First-principles data

wurtz-stannite copper zinc silicon sulfide, Cr(Zn) defect, site fraction 1/4; r²SCAN; net spin moment of the cell: 4 μB; largest spin moment on one atom: 3.485 μB
Tl2ZrBr6 in C2/m; r²SCAN; calculated band gap: 2.9 eV
V7Pt in I4/mmm; TASK; calculated band gap: 0.0 eV
double perovskite Ba2LuIrO6, neutral V(O) defect, 30-atom host supercell; HSE; net spin moment of the cell: 6 μB; largest spin moment on one atom: 1.269 μB
Zr2HF in P-4m2; SevenNet-0 (machine-learned potential); volume: 16 Å³/atom
AuCu2GaS4 in I-42m, Cl substituting for S, 1 in 16; HSE; density of states within about 0.4 eV of the Fermi level: 0.418 states/eV per atom
ordered AgCl0.5Br0.5 in Fmm2, (010)-oriented surface, 5.9 Å slab; GGA-PBEsol; surface energy: 0.1 J/m2
CaCo4As2 in P42/mnm; HISS; density of states within about 0.4 eV of the Fermi level: 0.308 states/eV per atom; spin polarisation near the Fermi level: -29.84 %
Pt5CdP in P4/mmm, neutral Cd(P) defect, 28-atom host supercell; GGA-PBEsol; density of states within about 0.4 eV of the Fermi level: 0.609 states/eV per atom
Cs2NaScH6 in Fm-3m, (110) surface, 9.4 Å film; HSE; ionization potential: 5.6 eV
InSn in I41/amd; HSE (remark: doubtful: it includes the strain energy of another functional's geometry); formation energy: 0.1 eV/atom
ordered Sn3.5Ge0.5Si3C in Pm; SevenNet-l3i5 (machine-learned potential); formation energy: 0.4 eV/atom